Compound & Space group & Functional & Remark & Result \\
\hline
cubic Ni$_3$OsAl$_4$ & Im$\bar{3}$m, #229 & DFT (PBEsol) & - & electronic density of states near the Fermi level (within about 0.4 eV) 0.406 states/eV per atom; polycrystalline shear modulus in the Voigt-Reuss-Hill approximation 85.84 GPa; polycrystalline Young's modulus (Hill) 224.3 GPa; max. Γ phonon freq. (computed cell) 410.9 cm-1; energy of mixing ΔE$_{mix}$ (reference states: OsAl and NiAl, both in space group Pm$\bar{3}$m) -13.03 meV per atom; Hill-averaged Poisson ratio 0.306 \\
B2 rhodium aluminide & Pm$\bar{3}$m, #221 & DFT-LDA & - & electronic density of states near the Fermi level (within about 0.4 eV) 0.318 states/eV per atom \\
rhombohedral NbMo$_2$B$_6$ & R$\bar{3}$m, #166 & r2SCAN meta-GGA & - & electronic density of states near the Fermi level (within about 0.4 eV) 0.353 states/eV per atom; energy of mixing ΔE$_{mix}$ (reference states: NbB$_2$ and MoB$_2$, both in space group P6/mmm) -15.44 meV per atom \\
gamma-MoC & P-6m2 & rVV10 & - & electronic density of states near the Fermi level (within about 0.4 eV) 0.220 states/eV per atom; ħω_p (directional average) 4.226 eV; ħω_p,ab 4.396 eV; bare c-axis plasma frequency ω$_p$,c 3.862 eV; direction-averaged ρλ 16.46 10⁻¹⁶ Ω m²; resistivity–mean free path product in the basal plane 15.41 10⁻¹⁶ Ω m² \\
B2 IrAl & Pm$\bar{3}$m, #221 & r2SCAN meta-GGA & doubtful & electronic density of states near the Fermi level (within about 0.4 eV) 0.230 states/eV per atom \\
cubic NbMo & Pm$\bar{3}$m, #221 & RPBE & - & electronic density of states near the Fermi level (within about 0.4 eV) 0.665 states/eV per atom \\
cubic Sc$_4$SeS$_3$ & Pm$\bar{3}$m, #221 & SCAN & - & electronic density of states near the Fermi level (within about 0.4 eV) 0.489 states/eV per atom \\
silver & - & SCAN & - & electronic density of states near the Fermi level (within about 0.4 eV) 0.265 states/eV per atom \\